Computed values

SnIrU (P-62m) was studied in r2SCAN meta-GGA, where its maximum magnetic moment on an individual atom equals 2.26 μ_B, its μ0M equals 0.00 T, its unsigned degree of spin polarisation at EF equals 0.0 % and its ferromagnetic stabilization energy relative to the lowest competing magnetic order equals -8 meV per magnetic atom.
MnGeB2O6 (R-3) was studied in r2SCAN+U, where its maximum magnetic moment on an individual atom equals 4.33 μ_B, its μ0M equals 0.00 T and its ferromagnetic stabilization energy relative to the lowest competing magnetic order equals -1 meV per magnetic atom.
Cr2O5 (Pmmn) was studied in r2SCAN+rVV10, where its maximum magnetic moment on an individual atom equals 0.68 μ_B, its μ0M equals 0.00 T and its ferromagnetic stabilization energy relative to the lowest competing magnetic order equals -99 meV per magnetic atom.
Within r2SCAN meta-GGA, CuMn3Li2P3 (Pmmn) is found to have a maximum magnetic moment on an individual atom of 3.40 μ_B, a μ0M of 0.00 T, an unsigned degree of spin polarisation at EF of 0.0 % and a ferromagnetic stabilization energy relative to the lowest competing magnetic order of -238 meV per magnetic atom.
MoZnCsF6 (Imma) was studied in r2SCAN+U (remark: the magnetic order is undecided), where its maximum magnetic moment on an individual atom equals 1.74 μ_B, its μ0M equals 0.23 T and its ferromagnetic stabilization energy relative to the lowest competing magnetic order equals 0.0 meV per magnetic atom.
Within r2SCAN+rVV10, CrTiAs (P-62m) is found to have a maximum magnetic moment on an individual atom of 2.47 μ_B, a μ0M of 0.54 T, an unsigned degree of spin polarisation at EF of 42 % and a ferromagnetic stabilization energy relative to the lowest competing magnetic order of 43.3 meV per magnetic atom.
SnV4Te (I4mm) was studied in r2SCAN meta-GGA, where its maximum magnetic moment on an individual atom equals 1.80 μ_B, its μ0M equals 0.00 T and its unsigned degree of spin polarisation at EF equals 0.0 %.
Within PBE0, FeLiF4 (Cmmm) is found to have a maximum magnetic moment on an individual atom of 4.07 μ_B, a μ0M of 0.00 T and a ferromagnetic stabilization energy relative to the lowest competing magnetic order of -1 meV per magnetic atom.
Within r2SCAN+rVV10, CaCrP (P4/nmm) is found to have a maximum magnetic moment on an individual atom of 3.37 μ_B, a μ0M of 0.00 T, an unsigned degree of spin polarisation at EF of 0.0 % and a ferromagnetic stabilization energy relative to the lowest competing magnetic order of -552 meV per magnetic atom.
Ti2FeKO6 (Amm2) was studied in r2SCAN meta-GGA, where its maximum magnetic moment on an individual atom equals 3.64 μ_B, its μ0M equals 0.00 T and its ferromagnetic stabilization energy relative to the lowest competing magnetic order equals -199 meV per magnetic atom.
Within GGA-PBE, CrVWO6 (P-31c) is found to have a maximum magnetic moment on an individual atom of 2.50 μ_B, a μ0M of 0.62 T, an unsigned degree of spin polarisation at EF of 100 % and a ferromagnetic stabilization energy relative to the lowest competing magnetic order of 7 meV per magnetic atom.
VMnF4 (Cmmm) was studied in r2SCAN+U, where its maximum magnetic moment on an individual atom equals 4.27 μ_B, its μ0M equals 0.30 T and its ferromagnetic stabilization energy relative to the lowest competing magnetic order equals -8.9 meV per magnetic atom.